| Crystal | Space group | Method | Remark | Magnetic moment [μ_B/atom] |
|---|---|---|---|---|
| Sc2Te3 | P21/m, monoclinic | r2SCAN+rVV10 | - | 0.00 |
| Zr5TiN2 | P-6m2 | DFT (r2SCAN) | the magnetic order is undecided | 0.05 |
| LaHfNbO5 | P3 | DFT (r2SCAN) | - | 0.00 |
| Ga3TiO6 | R-3m, rhombohedral | r2SCAN+U | the magnetic order is undecided | 0.03 |